Computed values

The reaction Ta-N-H* + AlCl3 → Ta-N-AlCl2* + HCl (next cycle's ligand exchange; following N-H* + TaCl5 → N-TaCl4* + HCl and then N-TaCl4* + NH3 → N-TaCl3(NH2)* + HCl and then N-TaCl3(NH2)* + NH3 → N-TaCl2(NH2)2* + HCl and then N-TaCl2(NH2)2* + NH3 → N-TaCl(NH2)3* + HCl and then N-TaCl(NH2)3* + NH3 → N-Ta(NH2)4* + HCl; the grafted Ta is bonded to one NH of the surface) on (0001)-oriented beta-Si3N4 with surface concentrations of 6.0 NH2/nm2 and 6.0 NH/nm2 (simulation box cross-sectional area: 1.50 nm2) was studied in RPBE//r2SCAN+rVV10 (remark: r2SCAN+rVV10 missed its lab check on barriers; a higher saddle may lie on the way; a lower path may exist; the path ends above the lowest product, and the step's own rise may be far lower), where its overall ΔE‡ including the desorption step (greatest rise from any state to any that follows it) equals 1.65 eV.
Within optB88-vdW on rev-vdW-DF2 geometries, an ordered monolayer of the phosphonic acid C12H11O3P (R-PO(OH)2 → RPO3H* + ½ H2, R = biphenyl-4-yl) on bare Rh(111) (4.02 molecules per nm², 2 per cell) (remark: this kind of calculation missed its lab check; such changes were mostly too negative; noisy by about 0.05 eV) is found to have an overlayer-induced change in work function ΔW of -1.65 eV.
A substitutional Zn impurity at the Ga site neighboring a N-site vacancy in alpha-gallium mononitride (q = 0) was studied in r²SCAN (remark: such values missed their lab check, which had only other elements), where its initial-state contribution to the Ga 2p XPS binding-energy shift from the pristine crystal, averaged over 3 atoms 2.4 Å from the defect centre equals 0.57 eV and its initial-state contribution to the Ga 2p XPS binding-energy shift from the pristine crystal, averaged over 3 atoms 4.0 Å from the defect centre equals -0.10 eV.
the first transition state in the aqueous cleavage of the Si-H bond of Si(SiH3)3-H (a cluster model of silicon) by HF2⁻ (4 further explicit waters, etchant at 1 mol/L, associative path; at this point: Si-F forms and 2 H transfers) was studied in B3LYP-D4/C-PCM, where its distance between the central Si and the leaving H equals 1.488 angstrom, its imag. freq. (abs. value) equals 117 cm⁻¹, its length of the forming Si–F bond equals 2.070 angstrom and its angle θ between the incipient bond and the bond to the leaving group (LG) equals 83 deg.
Within r2SCAN on HSE06 geometries, a substitutional Zr impurity at the Hf site neighboring N at an interstitial site in monoclinic hafnium(IV) oxide (charge 0, spin 1/2, about C1 symmetry, nucleus: O with 1 Zr at 2.05 Å and 2 Hf at 2.06 to 2.10 Å, 3.67 Å from the atom with the most spin) (remark: this charge is never the stable one) is found to have a CQ(¹⁷O) of -0.79 MHz and a ∫(ρ↑ − ρ↓) dV over the atom's Voronoi cell of 0.010 electrons.
The band of the skeletal bend at C bonded to O and Ru (mixed with the skeletal bend at Ru bonded to two C and three O; the higher in wavenumber of 2 such; 2 modes per cell) at the reacting site after the step O-Ru(C5H5)(CO)2* + H2O → O-Ru(OH)(CO)2* + CpH (earlier: RuCpEt(CO)2 binds at O-H and loses Et as C2H6) on alpha-cristobalite SiO2 (101) surface carrying 4.9 × 10¹⁴ single silanols/cm² (computational cell 1.6 nm² in area) was studied in rev-vdW-DF2 (remark: not checked against measurements; the product may have lower forms), where its integrated IR absorption intensity per cell, polarised along the surface normal equals 1.0 km/mol.
An O atom (bonded to 3 In; 3.55 Å from the defect) at interstitial H (charge -1; as a hydroxyl; nearest metals Zn at 2.4 Å, Ga at 2.4 Å, Ga at 2.5 Å, Ga at 2.7 Å and In at 2.9 Å) in amorphous 3:2:1 indium-gallium-zinc oxide was studied in HSE06 on r2SCAN geometries (remark: such values missed their lab check; a learned potential made the glass; metals trap two of the electrons, and in HSE06 such forms are almost never as stable as charge +1; includes a lasting rearrangement of the glass), where its electric quadrupole coupling constant C_Q of the O-17 nucleus equals 4.08 MHz.
Within HSE06 (partly with r2SCAN force constants) + T-matrix and Boltzmann transport, a substitutional Ag impurity at the Al site in 2H-aluminium nitride (charge state +1, 3 unpaired electrons, free-carrier scattering neglected, defect concentration 1 × 10²⁰ cm⁻³) (remark: the same calculation in r2SCAN missed its lab check on dopants that give free carriers; leaves out scattering by the defect's spin or reorientation; from a small supercell, whose images affect the defect strongly) is found to have an average defect scattering rate of 2 THz phonons from mass contrast alone of 1.4 ns⁻¹, an average defect scattering rate of 3 THz phonons from mass contrast alone of 12 ns⁻¹, an average defect scattering rate of 4 THz phonons from mass contrast alone of 94 ns⁻¹, an average defect scattering rate of 6 THz phonons from mass contrast alone of 160 ns⁻¹, an average defect scattering rate of 8 THz phonons from mass contrast alone of 60 ns⁻¹ and an average defect scattering rate of 12 THz phonons from mass contrast alone of 67 ns⁻¹.
An Al atom (in AlCl2; bonded to 2 Cl, and to 3 Co of the surface) of the adsorbed product of the step AlCl3 → AlCl2* + Cl* on Co(0001) (clean surface) (at a coverage of 1.19/nm²) was studied in r2SCAN ΔSCF on r2SCAN+rVV10 geometries (remark: not checked against measurements; the product may have lower forms), where its EB(Al 2p3/2) + Φ(adsorbate-free surface) − EB(Al 2p3/2 of Al bonded to 3 Cl in gas-phase AlCl3) equals -4.10 eV, its Al 2p3/2 binding-energy shift excluding final-state relaxation, with the pre-adsorption surface work function added (reference: Al bonded to 3 Cl in gas-phase AlCl3) equals -0.79 eV and its final-state (FS) term of the Al 2p3/2 CLS (ref. Al bound to 3 Cl in AlCl3 gas, adsorbate-free surface WF added) equals -3.31 eV.
Within ωB97M-V/SMD//B3LYP-D4, Si-N bond breaking in silicon nitride (modeled by the cluster Si(NHSiH3)F2-NHSiH3) by an aqueous F⁻/NH4⁺ etchant (3 additional explicit water molecules, 1 M preassociated etchant, associative pathway) (remark: this method missed its lab check; a lower path may exist; ωB97M-V's Si-N barriers are far below those from measured etch rates) is found to have a ΔG‡ component at 25 °C from the electronic energy in vacuum of 40.0 kJ mol⁻¹, a solvation part of ΔG_act (continuum model, T = 25 °C) of 17.3 kJ mol⁻¹, a zero-point energy contribution to the Gibbs free energy of activation at 25 °C of -4.1 kJ mol⁻¹, a thermal enthalpy term in the activation free energy at 25 °C of -0.4 kJ mol⁻¹ and a −TΔS‡ at 25 °C of -0.7 kJ mol⁻¹.
A substitutional B impurity at the Si site neighboring antisite N on the O sublattice in orthorhombic Si2N2O (disilicon dinitride oxide) (Cmc21) (charge +2, C1 symmetry, local vibrational mode: the 2nd highest of 2) was studied in PBEsol at r2SCAN's lattice (remark: its lab check passed, but had no case like this; the ground state's spin is unsure), where its harmonic vibrational frequency equals 1379 cm⁻¹.
An O atom (neighbours Zn at 1.87 Å (which has 3 O), Zn at 1.98 Å (4 O), Zn at 2.04 Å (4 O), Zn at 2.07 Å (5 O); 2.93 Å from the defect) at an O vacancy (charge +2; the missing O was bonded to 2 Ga and 1 Zn; nearest metals Ga at 1.4 Å, Zn at 2.2 Å, Ga at 2.5 Å, Zn at 2.7 Å and Zn at 2.8 Å) in amorphous 2:1:3 indium-gallium-zinc oxide (spectral broadening 1 eV, measured ZnO peak used as the energy calibration standard) was studied in r2SCAN with half a core hole (remark: not checked against measurements; a learned potential made the glass; includes a lasting rearrangement of the glass), where its cross section at the 1st of 3 maxima in the O K-edge NEXAFS spectrum equals 0.89 Mb, its O K-edge XANES peak height (absolute cross section, 2nd of 3 peaks) equals 1.37 Mb and its O K-edge XANES peak cross-section (peak 3 of 3) equals 0.59 Mb.
Within r2SCAN+rVV10, one In adatom on free-standing monolayer 1H-MoS2 with two S vacancies, one per face at the closest possible separation, under 6% biaxial tensile strain (at the highest point of the minimum-energy path through the sheet) (remark: the saddle is unconfirmed) is found to have a magnitude of z relative to the sheet midplane of 0.00 angstrom, an atoms-in-molecules (AIM) charge on In of 0.19 e, a site-projected moment of In (Hirshfeld scheme) of 0.15 Bohr magnetons, a N↑ − N↓ of 3 Bohr magnetons, a shortest In-Mo distance of 2.60 angstrom and an E_def(sheet) of 1.20 eV.
Within r²SCAN, an O atom (bonded to 2 In and 1 Ga; 3.76 Å from the defect) at an O vacancy with one H 2.2 Å away (charge -1; as H on metal; the missing O was bonded to 2 Ga and 1 Zn; the metals nearest to the vacant site are Ga at 1.6 Å, Ga at 1.6 Å, Zn at 2.1 Å, Ga at 3.2 Å and Zn at 3.4 Å) in a-InGaZnO4 (cooling rate 3 K/ps) (remark: not checked against measurements; a learned potential made the glass; metals trap two of the electrons, and in HSE06 such forms are almost never as stable as charge +1; without the cell's charged background, about 0.2 eV higher per unit of positive charge; with the core hole its sign may differ) is found to have an initial-state O 1s core-level binding energy shift relative to the O average in the defect-free film of -0.21 eV and an initial-state contribution to the O 1s binding energy shift, referenced to the same atom with no defect present of -0.01 eV.
Within HSE06 on r2SCAN geometries, an O atom (bonded to 3 Ga; 3.14 Å from the defect) at an O vacancy holding two H (charge +2; as one H on metal and a hydroxyl; the missing O was bonded to 2 In and 1 Ga; nearest metals Ga at 1.9 Å, In at 2.3 Å, In at 2.4 Å, In at 3.4 Å and Ga at 3.5 Å) in amorphous In-Ga-O with In:Ga = 1:2 (remark: such values missed their lab check; a learned potential made the glass; includes a lasting rearrangement of the glass) is found to have an electric quadrupole coupling constant C_Q of the O-17 nucleus of 5.61 MHz.
An ordered monolayer of the phosphonic acid C11H26NO3P (R-PO(OH)2 → RPO3H* + ½ H2, R = 11-aminoundecyl) on unmodified aluminum (111) (coverage 4.84 molecules nm⁻², 1 per surface cell) was studied in rev-vdW-DF2 (remark: this kind of calculation missed its lab check), where its SAM thickness (uncoated surface's top atom to molecules' top atom, H atoms excluded) equals 15.6 angstrom.
Within r2SCAN+rVV10 on r2SCAN geometries, cleavage through a sheet of Co on Ru sites in the (0001) plane of hexagonal Ru (elemental ruthenium) (P63/mmc) (Co coverage 5.26 atoms nm⁻² or 1 per 3 primitive 1×1 cells, no net cell charge, cleavage through a 2.13 Å interlayer gap) (remark: not checked against measurements) is found to have a relaxed cleavage energy (sum over both faces) of 6.14 J m-2.
Within r2SCAN+rVV10, a surface Zn atom (bonded to 3 O, and to Cl of the adsorbate; 1.3 Å below the adsorbate-free surface's top heavy atom; one of 2 alike) beside reacted AlCl3 (split into AlCl2 (on O and Zn) and Cl (on Zn)) on hydroxylated wurtzite ZnO(0001), with 5.6 bridging OH per nm² (coverage 0.92 per nm²) (remark: the slab has an unscreened polarization field; other products may be lower) is found to have a min. Zn-O bond distance of 1.94 angstrom, a longest Zn–O bond length of 1.97 angstrom and a length of the Zn-Cl bond to the adsorbed species of 2.37 angstrom.
Within r2SCAN+rVV10, monoclinic (P21/c) Hf0.5Zr0.5O2 with Tb on 6.25% of the cation sites and compensating vacancies on 1.56% of the O sites (stress-free, one quasi-random Hf15Zr15Tb2O63 cell) is found to have an effective coordination number around Tb of 6.8, an average bond length lav of Tb of 2.285 angstrom, an effective coordination number around Hf of 6.6, an average bond length lav of Hf of 2.123 angstrom, an effective coordination number around Zr of 6.6 and an average bond length lav of Zr of 2.138 angstrom.
Within r2SCAN on r2SCAN+rVV10 geometries, a slab model of the tetragonal ZrO2 (001) surface (P42/nmc, free-standing, 6 cation layers) (indexing cell 3.6 Å × 3.6 Å × 5.2 Å, HCl uptake of 2 per 26 Å² per side) (remark: not checked against measurements; the bare film is only metastable) is found to have a ΔE per adsorbed HCl with respect to the clean film (negative when adsorption is favored) of -1.246 eV.
Within r²SCAN, Cu on Zn's site at the Zn core of the 30° Shockley partial in cubic ZnSe (zinc monoselenide) (F-43m) (Burgers vector 1/6⟨112⟩, line along ⟨110⟩, glide plane (111), core structure: glide set, unreconstructed, one defect per 16.0 Å of line) (remark: this method missed its lab check in Si; includes the potential of a charged line, which depends on the cell) is found to have a binding energy to the dislocation in charge state -1 (positive = attractive) of 0.85 eV.
A substitutional Hf impurity at the Al site neighboring a substitutional Mg impurity at the Al site in θ-aluminum(III) oxide (C2/m) (charge +1, spin 1/2, on the Al site with 6 O at a mean 1.93 Å and the Al site with 6 O at a mean 1.93 Å, about C1 symmetry, nucleus: Mg with 6 O at 1.97 to 2.09 Å, part of the defect, 2.08 Å from the atom with the most spin) was studied in HSE06 (remark: HSE06, which gave the structure, may spread the hole too far), where its magnesium-25 quadrupole coupling constant eQV_zz/h equals 7.29 MHz, its EFG asymmetry parameter η equals 0.78, its ∫(ρ↑ − ρ↓) dV over the atom's Voronoi cell equals -0.004 electrons, its s contribution to the site's PAW-sphere spin magnetisation equals -0.001 electrons and its p-orbital spin population in the atom's PAW sphere equals -0.001 electrons.
Ir(CH2CHCH2)(CO)3* → Ir(CH2CCH2)(CO)3* + H* on Ir(211) precovered with 5.5 H/nm² (slab area 1.82 × 10⁻¹⁴ cm² per cell) was studied in harmonic transition-state theory on RPBE//rev-vdW-DF2 (remark: may be too fast, as any rise to the separated fragments isn't counted), where its log10 of the reactive sticking probability at 300 °C, assuming no blocking by the layer equals -3.0.
Within r²SCAN, substitutional nitrogen (N_O) with additional hydrogen near the a-Al2O3/a-InGaZn4O7 heterointerface (0.3 angstroms inside the Al2O3 (amorphous) from interface 1) (remark: one site in one model; includes a wider rearrangement of the stack; not checked against measurements) is found to have a detachment energy of hydrogen as a free atom, with the charge state staying at 0 of 4.37 eV.